Task: estimate the r2SCAN result for an O atom (bonded to 1 In, 1 Ga and 1 Zn; 2.91 Å from the defect) at an O vacancy with one H 3.6 Å away (charge -1; as H on metal; the missing O was bonded to 1 Ga and 3 Zn; the metals nearest to the vacant site are Zn at 1.2 Å, Ga at 1.6 Å, Zn at 2.4 Å, Ga at 3.0 Å and Ga at 3.5 Å) in a-InGaZnO (In:Ga:Zn = 1:3:2) (remark: not checked against measurements; a learned potential made the glass; metals trap two of the electrons, and in HSE06 such forms are almost never as stable as charge +1; without the cell's charged background, about 0.2 eV higher per unit of positive charge; with the core hole its sign may differ).
Answer: initial-state O 1s binding-energy shift (relative to its element's mean in the defect-free film) -0.20 eV and initial-state O 1s binding-energy shift (relative to the same atom without the defect) 0.04 eV

Task: estimate the r2SCAN result for an O atom (bonded to 1 In, 1 Ga and 1 Zn; 2.54 Å from the defect) at interstitial H (charge +1; as a hydroxyl; nearest metals Zn at 2.5 Å, Zn at 2.5 Å, Ga at 2.5 Å, In at 2.7 Å and In at 3.2 Å) in a-InGaZnO (In:Ga:Zn = 2:1:2) (remark: not checked against measurements; a learned potential made the glass; without the cell's charged background, about 0.2 eV higher per unit of positive charge; with the core hole its sign may differ).
Answer: initial-state O 1s binding-energy shift (relative to its element's mean in the defect-free film) 0.11 eV and initial-state O 1s binding-energy shift (relative to the same atom without the defect) 0.16 eV

Q: What does r2SCAN give for an O atom (neighbours Ga at 1.86 Å (which has 4 O), Ga at 1.86 Å (5 O), Zn at 2.21 Å (4 O), Zn at 2.27 Å (5 O); 2.61 Å from the defect) at an O vacancy (charge +2; the missing O was bonded to 2 Ga and 1 Zn; nearest metals Zn at 1.5 Å, Ga at 2.1 Å, Ga at 2.9 Å, Zn at 3.1 Å and Ga at 3.3 Å) in amorphous Ga-Zn-O with Ga:Zn = 1:1 (remark: not checked against measurements; a learned potential made the glass; includes a lasting rearrangement of the glass; without the cell's charged background, about 0.2 eV higher per unit of positive charge; with the core hole its sign may differ)?
A: The initial-state O 1s binding-energy shift (relative to its element's mean in the defect-free film) is 0.24 eV and the initial-state O 1s binding-energy shift (relative to the same atom without the defect) is 0.56 eV.

Task: estimate the r2SCAN result for an O atom (bonded to 4 Zn; 3.65 Å from the defect) at an O vacancy (charge +2; the missing O was bonded to 3 In and 1 Zn; nearest metals In at 2.3 Å, In at 2.4 Å, In at 2.7 Å, Zn at 2.8 Å and Zn at 3.2 Å) in amorphous In-Zn-O with In:Zn = 1:5 (remark: not checked against measurements; a learned potential made the glass; without the cell's charged background, about 0.2 eV higher per unit of positive charge; with the core hole its sign may differ).
Answer: initial-state O 1s binding-energy shift (relative to its element's mean in the defect-free film) 0.37 eV and initial-state O 1s binding-energy shift (relative to the same atom without the defect) 0.13 eV

Q: What does r2SCAN give for an O atom (bonded to 3 In and 1 Zn; 3.00 Å from the defect) at an O vacancy holding two H (charge +2; as one H on metal and a hydroxyl; the missing O was bonded to 4 In; nearest metals In at 2.1 Å, In at 2.3 Å, In at 2.3 Å, In at 2.6 Å and Ga at 3.5 Å) in amorphous In-Ga-Zn oxide (In:Ga:Zn = 3:1:2) (remark: not checked against measurements; a learned potential made the glass; without the cell's charged background, about 0.2 eV higher per unit of positive charge; with the core hole its sign may differ)?
A: The initial-state O 1s binding-energy shift (relative to its element's mean in the defect-free film) is 0.39 eV and the initial-state O 1s binding-energy shift (relative to the same atom without the defect) is 0.30 eV.

Task: estimate the r2SCAN result for an O atom (bonded to 2 In and 1 Zn; to 3 In and 1 Zn without the defect; 3.63 Å from the defect) at interstitial H (charge -1; as a hydroxyl; nearest metals Zn at 2.5 Å, Zn at 2.6 Å, In at 2.7 Å, In at 2.8 Å and In at 3.1 Å) in a-InGaZnO (In:Ga:Zn = 1:3:6) (remark: not checked against measurements; a learned potential made the glass; metals trap two of the electrons, and in HSE06 such forms are almost never as stable as charge +1; without the cell's charged background, about 0.2 eV higher per unit of positive charge; with the core hole its sign may differ).
Answer: initial-state O 1s binding-energy shift (relative to its element's mean in the defect-free film) -0.30 eV and initial-state O 1s binding-energy shift (relative to the same atom without the defect) 0.03 eV

Q: What does r2SCAN give for an O atom (bonded to 3 In and 1 Zn; 3.00 Å from the defect) at an O vacancy (charge +2; the missing O was bonded to 3 In and 1 Zn; nearest metals In at 2.2 Å, In at 2.4 Å, Zn at 2.7 Å, In at 2.7 Å and Zn at 2.9 Å) in a-InGaZnO (In:Ga:Zn = 3:1:1) (remark: not checked against measurements; a learned potential made the glass; without the cell's charged background, about 0.2 eV higher per unit of positive charge; with the core hole its sign may differ)?
A: The initial-state O 1s binding-energy shift (relative to its element's mean in the defect-free film) is -0.03 eV and the initial-state O 1s binding-energy shift (relative to the same atom without the defect) is 0.11 eV.

Task: estimate the r2SCAN result for an O atom (bonded to 1 In and 2 Ga; 2.68 Å from the defect) at an O vacancy holding two H (charge 0; as two H on metals; the missing O was bonded to 1 In and 2 Ga; nearest metals Ga at 2.0 Å, In at 2.1 Å, Ga at 2.5 Å, In at 3.0 Å and Ga at 3.4 Å) in a-InGaZnO (In:Ga:Zn = 2:3:1) (remark: not checked against measurements; a learned potential made the glass; with the core hole its sign may differ).
Answer: initial-state O 1s binding-energy shift (relative to its element's mean in the defect-free film) -0.23 eV and initial-state O 1s binding-energy shift (relative to the same atom without the defect) -0.12 eV

Task: estimate the r2SCAN result for an O atom (bonded to 4 In; 2.78 Å from the defect) at an O vacancy holding two H (charge 0; as two H on metals; the missing O was bonded to 4 In; nearest metals In at 1.9 Å, In at 2.1 Å, In at 2.4 Å, In at 2.6 Å and In at 3.4 Å) in amorphous In-Zn-O with In:Zn = 2:1 (remark: not checked against measurements; a learned potential made the glass; with the core hole its sign may differ).
Answer: initial-state O 1s binding-energy shift (relative to its element's mean in the defect-free film) 0.28 eV and initial-state O 1s binding-energy shift (relative to the same atom without the defect) 0.03 eV

Task: estimate the r2SCAN result for an O atom (bonded to 2 In and 1 Ga; 3.57 Å from the defect) at interstitial H (charge -1; as H on metal; nearest metals Ga at 1.7 Å, In at 2.1 Å, In at 2.1 Å, In at 2.9 Å and Ga at 3.2 Å) in a-InGaZnO (In:Ga:Zn = 3:2:1) (remark: not checked against measurements; a learned potential made the glass; usually not the lowest form at this charge; without the cell's charged background, about 0.2 eV higher per unit of positive charge; with the core hole its sign may differ).
Answer: initial-state O 1s binding-energy shift (relative to its element's mean in the defect-free film) -0.05 eV and initial-state O 1s binding-energy shift (relative to the same atom without the defect) 0.06 eV

Task: estimate the r2SCAN result for an O atom (bonded to 3 Ga; 3.28 Å from the defect) at an O vacancy (charge +2; the missing O was bonded to 3 In and 1 Ga; nearest metals In at 2.4 Å, In at 2.5 Å, In at 2.5 Å, Ga at 2.5 Å and Ga at 3.2 Å) in a-InGaZnO (In:Ga:Zn = 1:4:1) (remark: not checked against measurements; a learned potential made the glass; includes a lasting rearrangement of the glass; without the cell's charged background, about 0.2 eV higher per unit of positive charge; with the core hole its sign may differ).
Answer: initial-state O 1s binding-energy shift (relative to its element's mean in the defect-free film) 0.47 eV and initial-state O 1s binding-energy shift (relative to the same atom without the defect) -0.09 eV

Task: estimate the r2SCAN result for an O atom (bonded to 4 Zn; 2.85 Å from the defect) at an O vacancy (charge 0; the missing O was bonded to 3 Zn; nearest metals Zn at 1.6 Å, Zn at 1.7 Å, Zn at 2.1 Å, Zn at 3.0 Å and Zn at 3.0 Å) in amorphous In-Ga-Zn oxide (In:Ga:Zn = 1:1:4) (remark: not checked against measurements; a learned potential made the glass; with the core hole its sign may differ).
Answer: initial-state O 1s binding-energy shift (relative to its element's mean in the defect-free film) -0.09 eV and initial-state O 1s binding-energy shift (relative to the same atom without the defect) 0.18 eV

Q: What does r2SCAN give for an O atom (bonded to 1 In and 2 Ga; 1.61 Å from the defect) at interstitial H (charge +1; as a hydroxyl; nearest metals Ga at 2.4 Å, Ga at 2.5 Å, In at 2.6 Å, Ga at 2.7 Å and In at 3.0 Å) in a-InGaZnO (In:Ga:Zn = 1:2:1) (remark: not checked against measurements; a learned potential made the glass; without the cell's charged background, about 0.2 eV higher per unit of positive charge; with the core hole its sign may differ)?
A: The initial-state O 1s binding-energy shift (relative to its element's mean in the defect-free film) is 0.36 eV and the initial-state O 1s binding-energy shift (relative to the same atom without the defect) is 0.32 eV.

Q: What does r2SCAN give for an O atom (bonded to 3 Ga; 3.54 Å from the defect) at an O vacancy holding one H (charge -1; as H on metal; the missing O was bonded to 3 Ga; nearest metals Ga at 1.9 Å, Ga at 2.0 Å, Ga at 2.2 Å, Ga at 3.0 Å and Ga at 3.2 Å) in Ga₂O₃ in the amorphous phase (remark: not checked against measurements; a learned potential made the glass; metals trap two of the electrons; without the cell's charged background, about 0.2 eV higher per unit of positive charge; with the core hole its sign may differ)?
A: The initial-state O 1s binding-energy shift (relative to its element's mean in the defect-free film) is -0.46 eV and the initial-state O 1s binding-energy shift (relative to the same atom without the defect) is -0.06 eV.

Q: What does r2SCAN give for an O atom (neighbours Ga at 1.88 Å (which has 4 O), Ga at 1.90 Å (4 O), Ga at 1.93 Å (4 O); 3.81 Å from the defect) at an O vacancy (charge +2; the missing O was bonded to 3 Ga; nearest metals Ga at 1.7 Å, Ga at 2.1 Å, Ga at 2.2 Å, Ga at 2.5 Å and Ga at 3.3 Å) in amorphous In-Ga-O with In:Ga = 1:5 (remark: not checked against measurements; a learned potential made the glass; without the cell's charged background, about 0.2 eV higher per unit of positive charge; with the core hole its sign may differ)?
A: The initial-state O 1s binding-energy shift (relative to its element's mean in the defect-free film) is 0.76 eV and the initial-state O 1s binding-energy shift (relative to the same atom without the defect) is 1.02 eV.

Q: What does r2SCAN give for an O atom (bonded to 1 In and 3 Ga; to 3 Ga without the defect; 2.60 Å from the defect) at interstitial H (charge -1; as H on metal; nearest metals In at 1.9 Å, In at 1.9 Å, Ga at 2.3 Å, In at 3.2 Å and Ga at 3.3 Å) in amorphous In-Ga-O with In:Ga = 2:1 (remark: not checked against measurements; a learned potential made the glass; usually not the lowest form at this charge; without the cell's charged background, about 0.2 eV higher per unit of positive charge; with the core hole its sign may differ)?
A: The initial-state O 1s binding-energy shift (relative to its element's mean in the defect-free film) is 0.51 eV and the initial-state O 1s binding-energy shift (relative to the same atom without the defect) is -0.06 eV.